We ran r²SCAN on the 10 O atoms (those within 4 Å of the defect) at interstitial H (charge -1; as H on metal; nearest metals Zn at 1.6 Å, Zn at 1.7 Å, In at 2.7 Å, In at 3.4 Å and Ga at 3.6 Å) in amorphous In-Ga-Zn oxide (In:Ga:Zn = 5:1:6) (remark: not checked against measurements; a learned potential made the glass; usually not the lowest form at this charge; includes a lasting rearrangement of the glass; without the cell's charged background, about 0.2 eV higher per unit of positive charge) and found that its average O 1s XPS binding-energy shift (initial-state approximation, referenced to the same atoms without the defect) is -0.37 eV.
We ran PBEsol on HSE06 geometries on the model's 8 O atoms bonded to two Al and one Ga in the amorphous Al2O3 in a stack of Al2O3/In0.5Ga0.5As(110) (remark: atoms' shifts narrowly missed their lab check; one small model of the interface; the alloy is an ordered stand-in) and found that its mean initial-state O 1s BE shift vs. the mean line inside the a-Al2O3 is -0.12 eV, its minimum initial-state O 1s core-level shift relative to the mean line inside the amorphous Al2O3 is -0.79 eV and its maximum O 1s binding-energy shift in the initial-state approximation, referenced to the mean in the amorphous Al2O3 interior is 0.28 eV.